According to r²SCAN, La2MgMoO6 in P21/c has a calculated least direct gap of 0.60 eV. According to r²SCAN, BaSrIn2Se5 in Pbca has a calculated least direct gap of 1.88 eV. According to r²SCAN, NaCdOF in P4/mmm has a calculated least direct gap of 2.68 eV. At the HSE level, the zirconium cobalt arsenide ZrCoAs in F-43m shows a calculated least direct gap of 2.64 eV. At the HSE level, Tl2SiTeO6 in P-31c shows a calculated least direct gap of 3.31 eV. According to r2SCAN+U, the copper iron oxide Cu24Fe2O15 in C2 has a calculated least direct gap of 0.97 eV. According to r²SCAN, the strontium silver oxide Sr2Ag2O3 in Cc has a calculated least direct gap of 1.83 eV. At the HSE level, Rb2Se2O7 in P1 shows a calculated least direct gap of 5.41 eV and a calculated band gap with spin-orbit coupling of 5.39 eV.